{"formula": "L12 Pb3Na", "case": "r2SCAN structure", "xc": "HSE06 + Boltzmann transport with a constant mean free path", "remark": "the same calculation in r2SCAN missed its lab check", "weak-field ordinary Hall coefficient at 295 K [×10⁻¹⁰ m³/C]": -0.936}
{"formula": "BaLiGe2", "sg": "Pnma", "case": "r2SCAN structure, axes b < a < c", "xc": "PBEsol + Boltzmann transport with a constant relaxation time", "remark": "the same calculation in r2SCAN missed its lab check on Hall coefficients for a constant mean free path; the mean Hall coefficient's sign depends on the scattering that is assumed; so anisotropic that a polycrystal's value can lie far from the mean", "ordinary R_H (B ∥ a, B → 0, 295 K) [×10⁻¹⁰ m³/C]": 2.03, "weak-field ordinary Hall coefficient at 295 K with the magnetic field along the b axis [×10⁻¹⁰ m³/C]": -2.41, "initial slope dρ_H/dB of the ordinary Hall resistivity at 295 K for B ∥ c (negative if electron-like) [×10⁻¹⁰ m³/C]": 2.52, "direction-averaged ordinary low-field Hall coefficient R_H at 295 K (negative for electrons) [×10⁻¹⁰ m³/C]": 0.714}
{"formula": "CaIn", "sg": "Pm-3m", "xc": "RPBE + Boltzmann transport with electron-phonon scattering", "remark": "the same calculation in r2SCAN missed its lab check on Hall coefficients for a constant mean free path; the lattice has imaginary phonons at 295 K in one or more functionals", "weak-field ordinary Hall coefficient at 295 K [×10⁻¹⁰ m³/C]": -0.586, "μ_Hall (T = 295 K, e-ph scattering only) [cm2/V·s]": 3.7}
{"formula": "RuLuB4", "sg": "Pbam", "case": "r2SCAN structure, axes c < a < b", "xc": "LAK + Boltzmann transport with a constant relaxation time", "remark": "the same calculation in r2SCAN missed its lab check on Hall coefficients for a constant mean free path", "ordinary R_H (B ∥ a, B → 0, 295 K) [×10⁻¹⁰ m³/C]": -3.70, "weak-field ordinary Hall coefficient at 295 K with the magnetic field along the b axis [×10⁻¹⁰ m³/C]": -5.18, "initial slope dρ_H/dB of the ordinary Hall resistivity at 295 K for B ∥ c (negative if electron-like) [×10⁻¹⁰ m³/C]": -9.77, "direction-averaged ordinary low-field Hall coefficient R_H at 295 K (negative for electrons) [×10⁻¹⁰ m³/C]": -6.22}
{"formula": "ScNiSn", "sg": "P-62m", "case": "r2SCAN structure", "xc": "r2SCAN + Boltzmann transport with a constant mean free path", "remark": "this method missed its lab check; so anisotropic that a polycrystal's value can lie far from the mean", "ordinary R_H (B ∥ a, B → 0, 295 K) [×10⁻¹⁰ m³/C]": 1.55, "initial slope dρ_H/dB of the ordinary Hall resistivity at 295 K for B ∥ c (negative if electron-like) [×10⁻¹⁰ m³/C]": 48.7, "direction-averaged ordinary low-field Hall coefficient R_H at 295 K (negative for electrons) [×10⁻¹⁰ m³/C]": 17.3}
{"formula": "Pd2BaSb2", "sg": "P4/nmm", "case": "r2SCAN structure", "xc": "HSE06 + Boltzmann transport with a constant relaxation time", "remark": "the same calculation in r2SCAN missed its lab check on Hall coefficients for a constant mean free path; so anisotropic that a polycrystal's value can lie far from the mean", "ordinary R_H (B ∥ a, B → 0, 295 K) [×10⁻¹⁰ m³/C]": -1.67, "initial slope dρ_H/dB of the ordinary Hall resistivity at 295 K for B ∥ c (negative if electron-like) [×10⁻¹⁰ m³/C]": -1.36, "direction-averaged ordinary low-field Hall coefficient R_H at 295 K (negative for electrons) [×10⁻¹⁰ m³/C]": -1.57}
{"formula": "Ba", "sg": "Cmcm", "case": "r2SCAN structure, axes a < c < b", "xc": "LAK + Boltzmann transport with a constant relaxation time", "remark": "the same calculation in r2SCAN missed its lab check on Hall coefficients for a constant mean free path; the structure isn't fully relaxed; the lattice has imaginary phonons at 295 K in one or more functionals", "ordinary R_H (B ∥ a, B → 0, 295 K) [×10⁻¹⁰ m³/C]": 4.46, "weak-field ordinary Hall coefficient at 295 K with the magnetic field along the b axis [×10⁻¹⁰ m³/C]": 4.87, "initial slope dρ_H/dB of the ordinary Hall resistivity at 295 K for B ∥ c (negative if electron-like) [×10⁻¹⁰ m³/C]": 26.2, "direction-averaged ordinary low-field Hall coefficient R_H at 295 K (negative for electrons) [×10⁻¹⁰ m³/C]": 11.8}
{"formula": "RhLi4H4", "sg": "I4/m", "case": "r2SCAN structure", "xc": "PBEsol + Boltzmann transport with a constant mean free path", "remark": "the same calculation in r2SCAN missed its lab check; a component's sign depends on the scattering that is assumed", "ordinary R_H (B ∥ a, B → 0, 295 K) [×10⁻¹⁰ m³/C]": -0.413, "initial slope dρ_H/dB of the ordinary Hall resistivity at 295 K for B ∥ c (negative if electron-like) [×10⁻¹⁰ m³/C]": -8.00, "direction-averaged ordinary low-field Hall coefficient R_H at 295 K (negative for electrons) [×10⁻¹⁰ m³/C]": -2.94}
{"formula": "Rh7Mg4P6", "sg": "Im-3m", "case": "r2SCAN structure", "xc": "PBEsol + Boltzmann transport with a constant relaxation time", "remark": "the same calculation in r2SCAN missed its lab check on Hall coefficients for a constant mean free path", "weak-field ordinary Hall coefficient at 295 K [×10⁻¹⁰ m³/C]": 10.9}
{"formula": "CsCl-type GaIr", "case": "r2SCAN structure", "xc": "HSE06 + Boltzmann transport with a constant relaxation time", "remark": "the same calculation in r2SCAN missed its lab check on Hall coefficients for a constant mean free path; the mean Hall coefficient's sign depends on the scattering that is assumed", "weak-field ordinary Hall coefficient at 295 K [×10⁻¹⁰ m³/C]": 3.54}
{"formula": "RhZrP", "sg": "Pnma", "case": "r2SCAN structure, axes b < a < c", "xc": "r2SCAN + Boltzmann transport with a constant mean free path", "remark": "this method missed its lab check; its Fermi surface is small, so slight doping could change this greatly; the mean Hall coefficient's sign depends on the scattering that is assumed; the bands' parts of the mean Hall coefficient nearly cancel, so unequal scattering could change even its sign", "ordinary R_H (B ∥ a, B → 0, 295 K) [×10⁻¹⁰ m³/C]": 11.8, "weak-field ordinary Hall coefficient at 295 K with the magnetic field along the b axis [×10⁻¹⁰ m³/C]": 19.9, "initial slope dρ_H/dB of the ordinary Hall resistivity at 295 K for B ∥ c (negative if electron-like) [×10⁻¹⁰ m³/C]": 112, "direction-averaged ordinary low-field Hall coefficient R_H at 295 K (negative for electrons) [×10⁻¹⁰ m³/C]": 47.8}
{"formula": "Pd3NaSi2", "sg": "Imm2", "case": "r2SCAN structure, axes c < a < b", "xc": "PBEsol + Boltzmann transport with a constant relaxation time", "remark": "the same calculation in r2SCAN missed its lab check on Hall coefficients for a constant mean free path", "ordinary R_H (B ∥ a, B → 0, 295 K) [×10⁻¹⁰ m³/C]": -0.805, "weak-field ordinary Hall coefficient at 295 K with the magnetic field along the b axis [×10⁻¹⁰ m³/C]": -11.3, "initial slope dρ_H/dB of the ordinary Hall resistivity at 295 K for B ∥ c (negative if electron-like) [×10⁻¹⁰ m³/C]": -8.86, "direction-averaged ordinary low-field Hall coefficient R_H at 295 K (negative for electrons) [×10⁻¹⁰ m³/C]": -6.98}
{"formula": "Pb3InZr5", "sg": "P63/mcm", "case": "r2SCAN structure", "xc": "r2SCAN + Boltzmann transport with a constant relaxation time", "remark": "this method missed its lab check on Hall coefficients for a constant mean free path; so anisotropic that a polycrystal's value can lie far from the mean", "ordinary R_H (B ∥ a, B → 0, 295 K) [×10⁻¹⁰ m³/C]": -2.27, "initial slope dρ_H/dB of the ordinary Hall resistivity at 295 K for B ∥ c (negative if electron-like) [×10⁻¹⁰ m³/C]": -0.660, "direction-averaged ordinary low-field Hall coefficient R_H at 295 K (negative for electrons) [×10⁻¹⁰ m³/C]": -1.74}
{"formula": "AlAuY", "sg": "Pnma", "case": "r2SCAN structure, axes b < a < c", "xc": "LAK + Boltzmann transport with a constant mean free path", "remark": "the same calculation in r2SCAN missed its lab check; a component's sign depends on the scattering that is assumed; so anisotropic that a polycrystal's value can lie far from the mean", "ordinary R_H (B ∥ a, B → 0, 295 K) [×10⁻¹⁰ m³/C]": 4.69, "weak-field ordinary Hall coefficient at 295 K with the magnetic field along the b axis [×10⁻¹⁰ m³/C]": -2.76, "initial slope dρ_H/dB of the ordinary Hall resistivity at 295 K for B ∥ c (negative if electron-like) [×10⁻¹⁰ m³/C]": 2.40, "direction-averaged ordinary low-field Hall coefficient R_H at 295 K (negative for electrons) [×10⁻¹⁰ m³/C]": 1.44}
{"formula": "Ir2P", "sg": "Fm-3m", "case": "r2SCAN structure", "xc": "PBEsol + Boltzmann transport with a constant relaxation time", "remark": "the same calculation in r2SCAN missed its lab check on Hall coefficients for a constant mean free path; the lattice has imaginary phonons at 295 K in one or more functionals", "weak-field ordinary Hall coefficient at 295 K [×10⁻¹⁰ m³/C]": 1.55}
{"formula": "AlPt2", "sg": "Pnma", "case": "r2SCAN structure, axes b < a < c", "xc": "LAK + Boltzmann transport with a constant relaxation time", "remark": "the same calculation in r2SCAN missed its lab check on Hall coefficients for a constant mean free path; a component's sign depends on the scattering that is assumed", "ordinary R_H (B ∥ a, B → 0, 295 K) [×10⁻¹⁰ m³/C]": 3.40, "weak-field ordinary Hall coefficient at 295 K with the magnetic field along the b axis [×10⁻¹⁰ m³/C]": 1.29, "initial slope dρ_H/dB of the ordinary Hall resistivity at 295 K for B ∥ c (negative if electron-like) [×10⁻¹⁰ m³/C]": 3.56, "direction-averaged ordinary low-field Hall coefficient R_H at 295 K (negative for electrons) [×10⁻¹⁰ m³/C]": 2.75}